Calculated properties

## surface step HCOOH* + O* → HCOO* + OH* on an Ru(0001) slab carrying 9.8 preadsorbed O atoms per nm², cell cross-section 1.02 nm^2
harmonic transition-state theory on rev-vdW-DF2 results
remark: this method missed its lab check on clean surfaces' barriers; the saddle is mainly another motion than the bond's breaking; may be too fast, as any rise to the separated fragments isn't counted
log10 of the site-normalized backward rate constant in s⁻¹ at unit coverages, 300 °C: 5.1